Computed values

| Compound | Case | Method | Calculated gap between filled and empty levels [eV] |
|---|---|---|---|
| α-BiI | Sn incorporated on the Bi sublattice (site 2 of 4), Sn doping level: 12.5% | HSE06+D3(BJ) | 0.000 |